PtSTe, 2D sheet
functional: PBE
electron band mass: 1.03 m_e